First-principles data

When calcium at the coincidence interface joining Cu(111) to bcc Ta(110) (energetically preferred site, coverage of one solute per 0.78 nm², surface cells matched 14:10, misorientation 10.2°, Ta in-plane strains 3.1% and -2.7%) is calculated with r2SCAN (remark: an idealized interface, with no sites tried inside the Ta), the distance between the calcium solute and its closest copper neighbor is 2.65 Å, the Bader charge of the Ca solute is 1.22 e and the Voronoi volume VV of solute Ca is 14.2 Å3.